DFT results

r²SCAN gives La$_{6}$AgZn$_{3}$ in P2$_{1}$/m a La 5d orbital occupancy per atom of 2.5, a centre of gravity of the occupied La 5d states with respect to the Fermi energy of -1.33 eV, a La 4f orbital occupancy per atom of 0.1, a centre of gravity of the occupied La 4f states with respect to the Fermi energy of -0.88 eV, an Ag 4d orbital occupancy per atom of 9.7 and a centre of gravity of the occupied Ag 4d states with respect to the Fermi energy of -5.04 eV.
r²SCAN gives ordered NiPdSn$_{0.5}$Si$_{0.5}$ in P4mm a Ni 3d orbital occupancy per atom of 8.9, a centre of gravity of the occupied Ni 3d states with respect to the Fermi energy of -2.47 eV, a Pd 4d orbital occupancy per atom of 9.3, a centre of gravity of the occupied Pd 4d states with respect to the Fermi energy of -3.94 eV, a Sn 5s orbital occupancy per atom of 1.4 and a centre of gravity of the occupied Sn 5s states with respect to the Fermi energy of -8.74 eV.
r²SCAN+rVV10 gives EuY2Se4 in Pnma a Eu 5d orbital occupancy per atom of 1.3, a Eu 4f orbital occupancy per atom of 6.9, an occupied Eu 4f band centre relative to the VBM of -0.06 eV, an Y 4d orbital occupancy per atom of 1.8, a Se 4p orbital occupancy per atom of 4.7 and an occupied Se 4p band centre relative to the VBM of -3.48 eV.
r²SCAN gives Ca$_{3}$Pd$_{2}$In$_{2}$ in Pbcm a Pd 4d orbital occupancy per atom of 9.5, a centre of gravity of the occupied Pd 4d states with respect to the Fermi energy of -2.97 eV, an In 5s orbital occupancy per atom of 1.5, a centre of gravity of the occupied In 5s states with respect to the Fermi energy of -5.48 eV, an In 5p orbital occupancy per atom of 2.9 and a centre of gravity of the occupied In 5p states with respect to the Fermi energy of -1.72 eV.
r²SCAN gives Hf$_{2}$ZrCoCu$_{2}$Al$_{3}$ in Amm2 a Cu 3d orbital occupancy per atom of 9.6, a centre of gravity of the occupied Cu 3d states with respect to the Fermi energy of -3.60 eV, an Al 3p orbital occupancy per atom of 2.5 and a centre of gravity of the occupied Al 3p states with respect to the Fermi energy of -2.99 eV.
r²SCAN gives Nowotny chimney-ladder Tc$_{4}$Si$_{7}$ a Tc 4d orbital occupancy per atom of 6.5, an occupied Tc 4d band centre relative to the VBM of -2.86 eV, a Si 3p orbital occupancy per atom of 2.6 and an occupied Si 3p band centre relative to the VBM of -4.58 eV.
r²SCAN gives Ca$_{2}$LaCu$_{2}$Al$_{7}$ in R$\bar{3}$m a La 5d orbital occupancy per atom of 2.4, a centre of gravity of the occupied La 5d states with respect to the Fermi energy of -2.42 eV, a La 4f orbital occupancy per atom of 0.2, a centre of gravity of the occupied La 4f states with respect to the Fermi energy of -1.76 eV, a Cu 3d orbital occupancy per atom of 9.7 and a centre of gravity of the occupied Cu 3d states with respect to the Fermi energy of -3.69 eV.
r²SCAN+rVV10 predicts that CsReO$_{2}$F$_{4}$ in P$\bar{4}$2$_{1}$m has a F 2p orbital occupancy per atom of 5.6 and an occupied F 2p band centre relative to the VBM of -2.24 eV.
r²SCAN gives Y2Rh5ZnB2 in P4/mbm an Y 4d orbital occupancy per atom of 2.1, a centre of gravity of the occupied Y 4d states with respect to the Fermi energy of -3.14 eV, a Rh 4d orbital occupancy per atom of 8.3, a centre of gravity of the occupied Rh 4d states with respect to the Fermi energy of -2.80 eV, a Zn 3d orbital occupancy per atom of 10 and a centre of gravity of the occupied Zn 3d states with respect to the Fermi energy of -6.82 eV.
r²SCAN gives Hf$_{3}$Zr$_{3}$RhBi$_{2}$ in P$\bar{6}$2m a Hf 5d orbital occupancy per atom of 3.0, a centre of gravity of the occupied Hf 5d states with respect to the Fermi energy of -1.89 eV, a Zr 4d orbital occupancy per atom of 3.2, a centre of gravity of the occupied Zr 4d states with respect to the Fermi energy of -1.70 eV, a Rh 4d orbital occupancy per atom of 8.2 and a centre of gravity of the occupied Rh 4d states with respect to the Fermi energy of -3.35 eV.
r²SCAN gives BaAgInGe$_{2}$ in I$\bar{4}$m2 an In 5p orbital occupancy per atom of 2.1, a centre of gravity of the occupied In 5p states with respect to the Fermi energy of -4.32 eV, a Ge 4s orbital occupancy per atom of 1.5, a centre of gravity of the occupied Ge 4s states with respect to the Fermi energy of -8.81 eV, a Ge 4p orbital occupancy per atom of 3.3 and a centre of gravity of the occupied Ge 4p states with respect to the Fermi energy of -3.03 eV.
r²SCAN predicts that SrMg$_{4}$Au$_{2}$ in P4$_{2}$/mnm has an Au 5d orbital occupancy per atom of 9.8 and a centre of gravity of the occupied Au 5d states with respect to the Fermi energy of -5.01 eV.
r²SCAN+rVV10 gives Ba$_{2}$Al in I4/mmm a Ba 5p orbital occupancy per atom of 6.0, a centre of gravity of the occupied Ba 5p states with respect to the Fermi energy of -14.30 eV, an Al 3p orbital occupancy per atom of 2.9 and a centre of gravity of the occupied Al 3p states with respect to the Fermi energy of -1.02 eV.
r²SCAN predicts that ThIrBC in P4/nmm has a Th 6d orbital occupancy per atom of 2.3, a Th 5f orbital occupancy per atom of 0.6, a centre of gravity of the occupied Th 5f states with respect to the Fermi energy of -2.17 eV, an Ir 5d orbital occupancy per atom of 7.8, a centre of gravity of the occupied Ir 5d states with respect to the Fermi energy of -3.29 eV and a B 2p orbital occupancy per atom of 2.4.
r²SCAN predicts that Mn$_{3}$Pd$_{3}$Au$_{2}$ in Pmmm has a Mn 3d orbital occupancy per atom of 5.4, a centre of gravity of the occupied Mn 3d states with respect to the Fermi energy of -3.77 eV, a Pd 4d orbital occupancy per atom of 9.4, a centre of gravity of the occupied Pd 4d states with respect to the Fermi energy of -3.20 eV, an Au 5d orbital occupancy per atom of 9.7 and a centre of gravity of the occupied Au 5d states with respect to the Fermi energy of -5.32 eV.
r²SCAN+rVV10 predicts that Tl$_{3}$InBr$_{4}$ in I4/mmm has a Br 4p orbital occupancy per atom of 5.4 and an occupied Br 4p band centre relative to the VBM of -2.84 eV.
r²SCAN+U predicts that Ca2W3O8 in Cm has a W 5d orbital occupancy per atom of 3.7, an occupied W 5d band centre relative to the VBM of -4.06 eV, an O 2p orbital occupancy per atom of 5.0 and an occupied O 2p band centre relative to the VBM of -4.55 eV.
r²SCAN predicts that Ta$_{2}$FePd in P4/mmm has a Ta 5d orbital occupancy per atom of 4.0, a centre of gravity of the occupied Ta 5d states with respect to the Fermi energy of -2.60 eV, a Fe 3d orbital occupancy per atom of 6.8, a centre of gravity of the occupied Fe 3d states with respect to the Fermi energy of -2.22 eV, a Pd 4d orbital occupancy per atom of 9.2 and a centre of gravity of the occupied Pd 4d states with respect to the Fermi energy of -3.85 eV.
r²SCAN gives MnPd$_{5}$Cu$_{2}$ in I4/mmm a Mn 3d orbital occupancy per atom of 5.4, a centre of gravity of the occupied Mn 3d states with respect to the Fermi energy of -3.13 eV, a Pd 4d orbital occupancy per atom of 9.4, a centre of gravity of the occupied Pd 4d states with respect to the Fermi energy of -2.74 eV, a Cu 3d orbital occupancy per atom of 9.8 and a centre of gravity of the occupied Cu 3d states with respect to the Fermi energy of -2.28 eV.
r²SCAN+rVV10 gives Cs$_{6}$AgAu$_{2}$Br$_{3}$ in C2/m a Br 4p orbital occupancy per atom of 5.8 and an occupied Br 4p band centre relative to the VBM of -2.59 eV.
r²SCAN predicts that La$_{2}$Ir$_{2}$Al in Immm has an Al 3p orbital occupancy per atom of 2.0 and a centre of gravity of the occupied Al 3p states with respect to the Fermi energy of -3.04 eV.
r²SCAN+rVV10 predicts that CsK2TeF in P4/mmm has a Cs 5p orbital occupancy per atom of 5.9, an occupied Cs 5p band centre relative to the VBM of -8.21 eV, a K 3p orbital occupancy per atom of 6.0, an occupied K 3p band centre relative to the VBM of -14.21 eV, a Te 5s orbital occupancy per atom of 1.8 and an occupied Te 5s band centre relative to the VBM of -9.13 eV.
r²SCAN predicts that HfRh$_{4}$Zn$_{3}$ in P4/mmm has a Hf 5d orbital occupancy per atom of 3.0, a centre of gravity of the occupied Hf 5d states with respect to the Fermi energy of -3.05 eV, a Rh 4d orbital occupancy per atom of 8.6, a centre of gravity of the occupied Rh 4d states with respect to the Fermi energy of -2.28 eV, a Zn 3d orbital occupancy per atom of 10 and a centre of gravity of the occupied Zn 3d states with respect to the Fermi energy of -6.84 eV.
r²SCAN+rVV10 gives Na$_{2}$PbCeBr$_{8}$ in P2/m a Pb 6s orbital occupancy per atom of 2.0, an occupied Pb 6s band centre relative to the VBM of -6.67 eV, a Pb 6p orbital occupancy per atom of 1.3, a Ce 5d orbital occupancy per atom of 2.0, a Ce 4f orbital occupancy per atom of 1.0 and an occupied Ce 4f band centre relative to the VBM of -1.78 eV.